Computed values

Within HSE12s, a sheet of PdSnSe3 (space group P21/m) (2 layers) is found to have a work function of 5.3 eV.
the AlCrHfRu (110) surface (space group #216) (19.8 Å slab) was studied in HSE06 hybrid DFT (remark: doubtful), where its work function equals 4.3 eV.
the BaGe<sub>4</sub>Pd<sub>4</sub> (001) surface (space group #87) (9.5 Å slab) was studied in SCAN+rVV10, where its work function equals 4.7 eV.
Within r2SCAN meta-GGA, a (110) surface slab of OsSbTa (slab thickness of about 13 Å, indexed in the ordered cell, Sb atoms nearest the surface replaced with Bi) is found to have a work function of 4.2 eV.
the Mg<sub>2</sub>PtSr (11-20) surface (space group #160) (11.5 Å slab) was studied in vdW-DF3-opt1, where its work function equals 3.3 eV.
Within r2SCAN meta-GGA, a (001) film of PtPd8Sn2 (about 12 Å thick (on the ordered crystal's own axes), with Au for the outermost Pd) is found to have a work function of 4.8 eV.
the Bi<sub>2</sub>HfMgNi<sub>2</sub> (110) surface (space group #122) (6.5 Å slab) was studied in optB88-vdW, where its work function equals 3.9 eV.
the Ag<sub>4</sub>Se<sub>5</sub>Te (110) surface (space group #87) (18.5 Å slab) was studied in optB88-vdW, where its work function equals 5.0 eV.
the HfNiSi<sub>2</sub>Ti (100) surface (space group #119) (9.5 Å slab) was studied in HSE06 hybrid DFT (remark: doubtful), where its work function equals 4.0 eV.
the Al<sub>5</sub>Co<sub>6</sub>Ga (010) surface (space group #65) (6.0 Å slab) was studied in HSE06 hybrid DFT, where its work function equals 4.7 eV.
Within r2SCAN meta-GGA, As substituting for Se (site 4 of 4) in a sheet of ZrSn2S2Se4 (1 in 12) (remark: doubtful) is found to have a work function of 6.3 eV.
Within HSE06 hybrid DFT, the neutral Sn<sub>Se</sub> defect (site 7 of 8) in a sheet of Se<sub>8</sub>SnTaZr<sub>2</sub> (periodic cell with 36 atoms) (remark: doubtful) is found to have a work function of 5.0 eV.